{"compound": "cubic boron arsenide", "space_group": "F-43m", "system": "Ni_B, charge +1, no free-carrier scattering, 1e20 defects/cm³, 300 K, relaxation-time approximation", "method": "r²SCAN + T-matrix and Boltzmann transport", "remark": "this method missed its lab check on dopants that give free carriers; rough, as its electronic state depends on the k-points", "frequency below which phonons contribute 50% of κL [THz]": 4.3, "phonon mean free path Λ corresponding to a normalized cumulative thermal conductivity of 50% [nm]": 110}
{"compound": "amorphous-phase Ga2O3", "system": "O atom (bonded to 3 Ga; 2.86 Å from the defect) (the higher in coupling of 2 such) at interstitial H (charge +1; as a hydroxyl; nearest metals Ga at 2.5 Å, Ga at 2.5 Å, Ga at 2.8 Å, Ga at 2.9 Å and Ga at 3.2 Å)", "method": "HSE06 on r²SCAN geometries", "remark": "such values missed their lab check; a learned potential made the glass; includes a lasting rearrangement of the glass", "¹⁷O NMR quadrupolar coupling parameter C_Q [MHz]": 6.65}
{"compound": "Cl⁻ production by DEA to gas-phase GaCl2(NiPr2) with GaCl(NiPr2) as the neutral fragment", "method": "ωB97M-V//ωB97X-D3(BJ)", "remark": "not checked against measurements", "minimum energy thermochemically required for the reaction at 0 K [eV]": 0.78}
{"compound": "amorphous-phase In2O3", "system": "O atom (bonded to 4 In; 3.39 Å from the defect) at an O vacancy with one H 2.6 Å away (charge -1; as H on metal; the missing O was bonded to 4 In; the metals nearest to the vacant site are In at 1.8 Å, In at 2.1 Å, In at 2.3 Å, In at 3.0 Å and In at 3.9 Å)", "method": "r²SCAN", "remark": "not checked against measurements; a learned potential made the glass; it may ionize in a larger cell; metals trap two of the electrons, and in HSE06 such forms are almost never as stable as charge +1; without the cell's charged background, about 0.2 eV higher per unit of positive charge; with the core hole its sign may differ", "initial-state chemical shift of the O 1s binding energy from its mean in the defect-free film [eV]": -0.40, "initial-state O 1s core-level binding energy shift relative to the same atom in the defect-free structure [eV]": -0.24}